Simulation summary

* monoclinic YTe<sub>2</sub> (space group C2/m, monoclinic): r2SCAN average DOS within approximately ±0.4 eV of the Fermi level 0.373 states/eV per atom
* monoclinic La<sub>2</sub>Ir<sub>2</sub>ZnPd (space group C2/m, monoclinic): r2SCAN transverse elastic wave velocity in the polycrystal 1.888 km s⁻¹, Debye characteristic temperature from elastic data 235.8 K
* tetragonal BaAuZn<sub>2</sub>Ga (space group I4mm, tetragonal), substitutional europium impurity at the barium site (EuBa), site fraction 1/5: PBEsol lattice parameter along the a axis 4.507 angstrom, c-axis length 10.38 angstrom, avg. dopant–NN distance (18 neighbors) 3.471 angstrom, relative change in mean atomic volume -1.965 %
* scheelite LuPO<sub>4</sub>, neutral interstitial lithium atom (Li<sub>i</sub>), vs. pure elements, 24 atoms/cell: r2SCAN formation energy E<sub>f</sub> 3.12 eV
* BaGa4Al3 (space group P4/mmm), Sn substituting for Al (8-fold site), 1 in 12: HSE06 average DOS within approximately ±0.4 eV of the Fermi level 0.246 states/eV per atom
* Ba2NiP (space group R3m): PET-OMat-S (machine-learned potential) minimum optical phonon frequency ω<sub>min</sub> at the Γ point (imaginary modes negative) 56.07 1/cm
* orthorhombic BeHg<sub>3</sub>Te<sub>4</sub> (space group Amm2, orthorhombic), substitutional silver impurity at the mercury site (AgHg) (site 2 of 2), site fraction 1/12: r2SCAN+D4 ΔE<sub>sub</sub> 0.45 eV
* SbPS4 (space group C2221), (110) surface, 10.9 Å film: SCAN (remark: doubtful: the cells may differ in a second way, such as a distortion that only some of them made, so their differences needn't come from the stated change) ionisation energy 6.40 eV
* HfTiFe2Ir2Ga2 (space group P-4m2): PBEsol+DMFT largest lasting magnetic moment of any d shell in the paramagnetic regime 0.171 Bohr magnetons, largest instantaneous d-electron local moment 1.680 Bohr magnetons, quasiparticle mass enhancement factor m*/m<sub>b</sub> 1.415
* MnHfF6 (space group Fm-3m): HSE06 calculated widest band gap in the vicinity of the Fermi level 5.824 eV, calculated occupied-unoccupied gap 5.824 eV, largest on-site spin moment 4.477 Bohr magnetons
* trigonal Ga<sub>4</sub>Te<sub>3</sub>S (space group P-3m1, trigonal), substitutional zinc impurity at the gallium site (ZnGa) (site 2 of 4), site fraction 1/24: r2SCAN+D3(BJ) calculated occupied-unoccupied gap 0.000 eV
* tetragonal Hf<sub>3</sub>TaFe<sub>4</sub>(110) (space group P4/mmm, tetragonal), 10.9 Å thin film: r2SCAN+rVV10 (remark: doubtful: it includes the strain energy of another functional's geometry) γ<sub>surf</sub> 2.57 J m-2
* tetragonal ZnSb<sub>2</sub>(001) (space group P4<sub>3</sub>2<sub>1</sub>2, tetragonal), 10.5 Å thin film: r2SCAN+D3(BJ) (remark: doubtful: it includes the strain energy of another functional's geometry) γ<sub>surf</sub> 0.43 J m-2
* tetragonal RuPt (space group P4/nmm, tetragonal), neutral missing platinum atom (VPt), 36-site supercell, μ_Ru at the Ru-rich limit: PET-OMAD-S (machine-learned potential) formation energy E<sub>f</sub> 1.76 eV
* tetragonal SrMg<sub>2</sub>Rh<sub>2</sub> (space group I4/mmm, tetragonal), substitutional calcium impurity at the magnesium site (CaMg), Ca doping level: 25%: LDA average DOS within approximately ±0.4 eV of the Fermi level 0.553 states/eV per atom
* orthorhombic Zr<sub>3</sub>SiN(100) (space group Cmcm, orthorhombic), 6.9 Å thin film: LDA calculated electronic band gap 0.00 eV
* BaTa2Se5S (space group Cm): PBEsol enthalpy of formation -0.89 eV per atom
* Ni2AgIn2, (11-20) film, about 9 Å thick, with Pd for the outermost Ag: PBEsol (remark: doubtful) average DOS within approximately ±0.2 eV of the Fermi level 0.542 states/eV per atom
* WPd3Cu2 (space group P4/mmm), Ti substituting for W, 1 in 4: PBEsol (remark: doubtful) ΔE<sub>sub</sub> -1.14 eV
* tetragonal TiPt<sub>2</sub>Al(110) (space group P4/mmm, tetragonal), 8.0 Å thin film: PET-OMat-S (machine-learned potential) γ<sub>surf</sub> 1.67 J m-2
* α-Np(001), 8.3 Å thin film: PET-OMat-S (machine-learned potential) γ<sub>surf</sub> 2.02 J m-2
* monoclinic Ir<sub>2</sub>As<sub>2</sub>TeSe (space group P2<sub>1</sub>, monoclinic): AM05 optical absorption threshold at 10 per micron 1.807 eV, power reflection coefficient at 589 nm 50.85 %, n(589 nm) 5.704, k (589 nm) 1.217, n(193 nm) 1.627, k (193 nm) 2.656
* monoclinic Cs<sub>3</sub>RbCd<sub>2</sub>Pb<sub>2</sub> (space group Pm, monoclinic), substitutional antimony impurity at the lead site (SbPb) (8-fold site), site fraction 1/8: r2SCAN lattice parameter along the a axis 7.260 angstrom, lattice constant b 6.817 angstrom, c-axis length 7.766 angstrom, avg. dopant–NN distance (2 neighbors) 2.837 angstrom, relative change in mean atomic volume -1.251 %
* monoclinic ZrTaW<sub>2</sub>C<sub>4</sub>(010) (space group P2<sub>1</sub>/m, monoclinic), 4.7 Å thin film: r2SCAN γ<sub>surf</sub> 3.15 J m-2